Computed values

half-Heusler AuCaBi | r2SCAN | density of states within about 0.4 eV of the Fermi energy 0.117 states/eV per atom
Zr2SSe2Te (Pm), ε_[001] = +0.8%, uniaxial | BEEF-vdW | density of states within about 0.2 eV of the Fermi energy 0.102 states/eV per atom | strain energy 0.458 meV atom⁻¹ | uniaxial tensile stress (negative in compression) 0.669 GPa
CsRbLi2Cl4 (Amm2) | DD-RSH-CAM | calculated band-gap energy 8.91 eV
Mg2Sc2Ag3 (R-3m), on the lattice of Mg2Sc2Pt3 | r2SCAN | ρ(300 K) 26.9 uOhm cm
Al2NP (R3m), (0001) biaxial strain, ε = -2.4% | LDA | volume per atom 14.1 Å³ per atom
rock-salt BaO (Fm-3m) | AFQMC | B0 76 GPa; vs expt.: bulk modulus 74.06 GPa (298 K, isothermal)
MnGaGe (P4/nmm), ε_[100] = -2.4%, uniaxial | BEEF-vdW (remark: doubtful) | volume per atom 15.3 Å³ per atom
InGeSb (Cm), using the InGeBi cell parameters | HSE06 (remark: without LO-TO splitting) | highest-frequency Γ mode without LO–TO splitting 110 cm^-1
In4AsBi3 (P-43m) | optB88-vdW | volume per atom 37.9 Å³ per atom
Nb2Mo3 (R-3m) | PBEsol | density of states within about 0.2 eV of the Fermi energy 0.578 states/eV per atom
wurtzite MgSe (P6_3mc), (0001) biaxial strain, ε = -1% | r2SCAN+D3(BJ)-ATM | frequency of the lowest Γ-point optical mode (negative values denote imaginary frequencies) 57.04 cm^-1 | orientationally averaged electronic relative permittivity εr,∞ 4.244 | directionally averaged long-wavelength refractive index 2.060 | ne − no 0.024; vs expt.: unstrained MgSe (phase not stated): refractive index 2.42 (at 589 nm); unstrained MgSe (rock-salt, Fm-3m): electronic permittivity 5.95
V3GaO6 (R3) | PBEsol | elastic tensor component C13 183.9 GPa | elastic tensor component C33 319.4 GPa | elastic tensor component C44 76.64 GPa | largest single-site spin moment (m_max) 1.605 Bohr magnetons | VRH Poisson's ratio 0.393 | longitudinal sound velocity vl (polycrystalline) 7.494 km/s
HfV3N2 (Amm2), using the HfZr3N2 cell parameters | AM05 | density of states within about 0.2 eV of the Fermi energy 1.068 states/eV per atom | spin polarisation near the Fermi level -1.60 % | largest single-site spin moment (m_max) 1.382 Bohr magnetons
SnSiGe2 (P3m1), at 4.5 GPa | MVS | calculated direct band gap 0.360 eV
WSi (P2_13) | rev-vdW-DF2 | density of states within about 0.2 eV of the Fermi energy 0.582 states/eV per atom
YCu3Ge (P4mm) | PBEsol | formation energy from the elements -0.34 eV/atom
Y4Au3Li (P4/mmm), (001) biaxial strain, ε = -1.2% | r2SCAN | cell parameter a 3.585 Å | cell length c 14.59 Å | D_calc 8.440 g/cm^3 | average nearest-neighbour interatomic distance 3.070 Å | min. Li–1NN distance 3.226 Å | maximum distance from Li to its first-shell neighbors 3.621 Å
WMo5 (Cmmm) | optB88-vdW | volume per atom 16.0 Å³ per atom
TaRh2B4 (Immm) | PBEsol+DMFT | max. long-lived d moment (PM state) 0.022 Bohr magnetons | largest unscreened (instantaneous) d-shell local moment 1.258 Bohr magnetons | QP mass enhancement 1.053
RbSrTlCl6 (P312) | MACE-MPA-0 (machine-learned potential) | B0 9 GPa
NbO (Pm-3m), (110) biaxial strain, ε = +1% | r2SCAN+D3(BJ) | density of states within about 0.2 eV of the Fermi energy 0.337 states/eV per atom | strain energy 3.793 meV atom⁻¹ | average in-plane normal stress (+ tensile, − compressive) 4.908 GPa
K2Ba2AsP (P-4m2) | HSE06 | calculated band-gap energy 1.64 eV
Hf2TiRh3Ni2B (Amm2) | MACE-MPA-0 (machine-learned potential) | volume per atom 14.0 Å³ per atom
InAl2NP2 (I-4m2) | PBEsol | frequency of the lowest Γ-point optical mode (negative values denote imaginary frequencies) 80.04 cm^-1 | mean phonon thermal conductivity κph at a temperature of 300 K 13.89 W m-1 K-1 | phonon thermal conductivity perpendicular to the c-axis at 300 K 17.27 W m-1 K-1 | average κL at 300 K (isotopically pure) 13.91 W m-1 K-1